We ran OFR2 on a neutral scandium vacancy (V_Sc) in MgSc2Pd3 (space group P4/mmm, No. 123) (24-atom cell, from the pure elements) (remark: doubtful) and found that its formation enthalpy is 2.75 eV.
When a neutral niobium vacancy (V_Nb) in NbIrCo2 (space group P4/mmm, No. 123) (32-atom cell, from the pure elements) is calculated with DFT-HSE06 (remark: doubtful: it includes the strain energy of another functional's geometry), the formation enthalpy is 5.11 eV.
When a neutral gallium vacancy (V_Ga) (site 3 of 3) in Sr2PtZn3Ga4 (space group P-4m2, No. 115) (30-atom cell, from the pure elements) is calculated with SevenNet-0 (machine-learned potential), the formation enthalpy is 0.60 eV.
We ran PET-MAD-S 1.6 (machine-learned potential) on a neutral magnesium vacancy (V_Mg) (next to 1 In, 7 Mg and 5 Zn) in Mg3ZnIn (space group C2/m, No. 12) (30-atom cell, from the pure elements) and found that its formation enthalpy is 0.73 eV.
When a neutral indium vacancy (V_In) in ScCo2In (space group P4/mmm, No. 123) (32-atom cell, from the pure elements) is calculated with DFT-r2SCAN, the formation enthalpy is 3.56 eV.
We ran SevenNet-0 (machine-learned potential) on a neutral Ta-on-W antisite (site 2 of 2) in TaW2SnS8 (space group P3m1) (36-atom cell, from the pure elements) (remark: doubtful: it includes the strain energy of another functional's geometry) and found that its formation enthalpy is -0.71 eV.
When a neutral germanium vacancy (V_Ge) in SnGeSe4 (space group P-42c, No. 112) (24-atom cell, from the pure elements) is calculated with r²SCAN+D3(BJ) (remark: doubtful: it includes the strain energy of another functional's geometry), the formation enthalpy is 1.56 eV.
When a neutral barium vacancy (V_Ba) (14-fold site) in Ba4Ag2O (space group P2_1/m, No. 11) (28-atom cell, from the pure elements) is calculated with DFT-r2SCAN, the formation enthalpy is 1.74 eV.
We ran DFT-r2SCAN on a neutral aluminum vacancy (V_Al) (next to 5 Al, 5 Cu and 2 Ir) in MoIr4Cu3Al4 (space group C2, No. 5) (36-atom cell, from the pure elements) and found that its formation enthalpy is 1.86 eV.
We ran DFT-PBEsol on a neutral tin-on-selenium antisite (Sn_Se) (next to 3 Pb and 3 Sn) in Pb2SnS2Se (space group P1, No. 1) (36-atom cell, from the pure elements) and found that its formation enthalpy is 2.03 eV.
When a neutral scandium vacancy (V_Sc) in ScPd2Ni (space group P4/mmm, No. 123) (32-atom cell, from the pure elements) is calculated with DFT-r2SCAN (remark: doubtful: it includes the strain energy of another functional's geometry), the formation enthalpy is 4.14 eV.
When a neutral Ba vacancy (13-fold site) in Ba4Ag2Ga (space group R-3m) (28-atom cell, from the pure elements) is calculated with DFT-r2SCAN, the formation enthalpy is 1.84 eV.
When a neutral tin-on-sulfur antisite (Sn_S) (site 1 of 3) in Sn3GeS3Se5 (space group P3m1, No. 156) (48-atom cell, from the pure elements) is calculated with DFT-HSE06 (remark: doubtful: it includes the strain energy of another functional's geometry), the formation enthalpy is -0.40 eV.
When a neutral Ca-on-Mg antisite in Ca5Mg (space group P-62m) (36-atom cell, Ca-rich) is calculated with r²SCAN+D3(BJ)-ATM (remark: doubtful: it includes the strain energy of another functional's geometry), the formation enthalpy is 0.13 eV.
We ran DFT-r2SCAN on a neutral lanthanum vacancy (V_La) (next to 3 Ge and 3 Te) in La6Ge2Te3S (space group P-1, No. 2) (36-atom cell, from the pure elements) and found that its formation enthalpy is 4.16 eV.
We ran DFT-r2SCAN on a neutral tellurium vacancy (V_Te) (site 2 of 2) in Pb8S3SeTe4 (space group R-3m, No. 166) (32-atom cell, from the pure elements) and found that its formation enthalpy is 2.51 eV.
We ran DFT-r2SCAN on a neutral Mo-on-Sn antisite in MoSn2 (space group I4/mcm) (24-atom cell, Mo-rich) and found that its formation enthalpy is 2.18 eV.
We ran MACE-MPA-0 (machine-learned potential) on a neutral oxygen vacancy (V_O) in CaPdO3 (space group P6_322, No. 182) (30-atom cell, from the pure elements) and found that its formation enthalpy is 1.99 eV.
When a neutral magnesium vacancy (V_Mg) in MgHgSe2 (space group I-42d, No. 122) (32-atom cell, from the pure elements) is calculated with DFT-HSE06 (remark: doubtful: it includes the strain energy of another functional's geometry), the formation enthalpy is 5.65 eV.
We ran MACE-MPA-0 (machine-learned potential) on a neutral palladium vacancy (V_Pd) (11-fold site) in SrPd6Si4 (space group P-6m2, No. 187) (33-atom cell, from the pure elements) and found that its formation enthalpy is 2.07 eV.
We ran r²SCAN+D3(BJ) on a neutral K vacancy in KMg4Sb3 (space group P4/mmm) (32-atom cell, from the pure elements) and found that its formation enthalpy is 2.98 eV.
We ran DFT-PBEsol on a neutral Ni vacancy (site 3 of 4) in Ni9ZnGa2 (space group P4/mmm) (48-atom cell, from the pure elements) and found that its formation enthalpy is 1.40 eV.
When a neutral titanium vacancy (V_Ti) in HfTi4C5 (space group I4/m, No. 87) (40-atom cell, from the pure elements) is calculated with TM (remark: doubtful: it includes the strain energy of another functional's geometry), the formation enthalpy is 9.16 eV.
When neutral interstitial oxygen (O_i) in AgHg2InS4 (space group I-42m, No. 121) (32-atom cell, from the pure elements) is calculated with r²SCAN+D3(BJ) (remark: doubtful: it includes the strain energy of another functional's geometry), the formation enthalpy is -0.35 eV.